Within ωB97M-V/SMD//B3LYP-D4, the cleavage of the Sn–O bond by HF in water for the Sn(OH)₃-OSn(OH)₃ cluster model of SnO₂ (pathway with the entering group first bound to the metal, at 1 M etchant with 4 more explicit waters) (remark: this method missed its lab check; the change with temperature is unreliable; the metal has fewer neighbors than in many solids, so may react far more easily than its film; the metal may hold too few waters; ωB97M-V's barriers on metals are below measured ones; forms with a further bridge, which can be much lower, were left out) is found to have an effective activation Gibbs energy at 80 °C (maximum rise above the lowest preceding minimum, reactants included) of 57.0 kJ/mol and a log10 of the Eyring rate constant per bond (s⁻¹) at 80 °C and 1 M etchant of 4.4.
Within ωB97M-V/SMD//B3LYP-D4, the aqueous cleavage of the Si-O bond of SiH3-OSiH3 (a cluster model of hydrogen silsesquioxane) by water (helped by H3PO4) (3 more waters included explicitly, 1 mol dm⁻³ etchant, proceeds directly with no adduct) (remark: this method missed its lab check; the change with temperature is unreliable) is found to have an effective activation Gibbs energy at 80 °C (maximum rise above the lowest preceding minimum, reactants included) of 87.0 kJ/mol, a log10 of the Eyring rate constant per bond (s⁻¹) at 80 °C and 1 M etchant of 0.0, an effective activation Gibbs energy at 160 °C (maximum rise above the lowest preceding minimum, reactants included) of 101.6 kJ/mol and a log10 of the Eyring rate constant per bond (s⁻¹) at 160 °C and 1 M etchant of 0.7.
Within ωB97M-V/SMD//B3LYP-D4, the cleavage of the Si–O bond by H₃PO₄ in water for the Si(OSiH₃)(OH)F-OSiH₃ cluster model of SiO₂ (3 added explicit waters, c(etchant) = 1 mol/L, along the associative path) (remark: this method missed its lab check; the change with temperature is unreliable) is found to have an effective activation Gibbs energy at 80 °C (maximum rise above the lowest preceding minimum, reactants included) of 66.8 kJ/mol, a log10 of the Eyring rate constant per bond (s⁻¹) at 80 °C and 1 M etchant of 3.0, an effective activation Gibbs energy at 160 °C (maximum rise above the lowest preceding minimum, reactants included) of 85.6 kJ/mol and a log10 of the Eyring rate constant per bond (s⁻¹) at 160 °C and 1 M etchant of 2.6.
Within ωB97M-V/SMD//B3LYP-D4, the aqueous cleavage of the Si-O bond of SiH-O at a corner of the cage Si4O6, whose other corners bear H (a cluster model of hydrogen silsesquioxane) by F⁻ (3 added explicit waters, c(etchant) = 1 mol/L, along the associative path) (remark: this method missed its lab check; the change with temperature is unreliable; rough, as its top isn't a saddle) is found to have an effective activation Gibbs energy at 80 °C (maximum rise above the lowest preceding minimum, reactants included) of 54.4 kJ/mol and a log10 of the Eyring rate constant per bond (s⁻¹) at 80 °C and 1 M etchant of 4.8.